Calculated properties

crystal; symmetry; method; result
LiSb3O4Br2; Amm2; DFT-r2SCAN; bulk modulus 53 GPa
MgMnIr₂; No. 166; DFT-PBEsol; "calculated density 14.00 g/cm^3; nearest-neighbor distance averaged over all atoms 2.605 Å; lattice constant a 4.271 Å; unit-cell parameter c 10.44 Å; average of the 8 shortest interatomic distances from the Ir site 2.614 Å"